{"compound": "Mg2YPd", "space_group": "Cmcm", "system": "Pt substituting for Pd, 1 in 6", "method": "DFT-LDA", "average DOS within approximately ±0.4 eV of the Fermi level [states/eV per atom]": 0.578}
{"compound": "D022 NbPd3", "system": "point defect Hf(Nb), sublattice concentration 1/9", "method": "r²SCAN+SOC", "average DOS within approximately ±0.4 eV of the Fermi level [states/eV per atom]": 0.447}
{"compound": "InRh2V2", "space_group": "I4/mmm, #139", "method": "DFT (PBEsol)", "remark": "doubtful: the average over energy may be far from the value at the Fermi level itself, and can even change the other way", "average DOS within approximately ±0.4 eV of the Fermi level [states/eV per atom]": 0.815}
{"compound": "Ba2InO6Re", "space_group": "Fm-3m, #225", "system": "point defect Tl(In), sublattice concentration 1/4", "method": "DFT (PBEsol)", "average DOS within approximately ±0.4 eV of the Fermi level [states/eV per atom]": 0.341, "spin polarization ratio near the Fermi energy [%]": 45.89, "total magnetization of the cell [Bohr magnetons]": 5.998, "largest single-site spin moment (m_max) [Bohr magnetons]": 1.340}
{"compound": "Ta3W", "space_group": "R-3m, #166", "system": "point defect H(i)[0], 32 atoms/cell", "method": "HSE06 hybrid DFT", "average DOS within approximately ±0.4 eV of the Fermi level [states/eV per atom]": 0.838}
{"compound": "Ca2Mg3Y", "space_group": "P4/mmm, #123", "method": "vdW-DF-cx", "average DOS within approximately ±0.4 eV of the Fermi level [states/eV per atom]": 0.931}
{"compound": "Al6NbV", "space_group": "P4/mmm, #123", "system": "point defect Ti(V), sublattice concentration 1/4", "method": "WC", "average DOS within approximately ±0.4 eV of the Fermi level [states/eV per atom]": 0.267}
{"compound": "Co2Ni5Pd4", "space_group": "C2/m, #12", "method": "DFT (PBEsol)", "average DOS within approximately ±0.4 eV of the Fermi level [states/eV per atom]": 1.256, "spin polarization ratio near the Fermi energy [%]": -63.87, "largest single-site spin moment (m_max) [Bohr magnetons]": 1.908}